DFT results

PW91 run on tetragonal V2N (space group I41/amd), in the Mo2N lattice finished: density of states within about 0.2 eV of the Fermi level = 1.050 states/eV per atom
GGA-PBE run on orthorhombic LiTi3O4 (space group Cmmm) finished: density of states within about 0.2 eV of the Fermi level = 0.459 states/eV per atom